Computed values

## Y₃AlO₆ in No. 8
PBE results
avg. NN distance at the Al site (7 neighbors): 2.416 Å